Ni on Si's site near the interface of pseudomorphic Si0.75Ge0.25 on Si(001), 2.1 Å into the Si0.75Ge0.25 from interface 1, at a site bonded to 4 Si by HSE06 (remark: one site in one model; this method missed its lab check) → isotropic Ni-61 hyperfine coupling constant of the atom with the largest spin density, charge state -1 32.7 MHz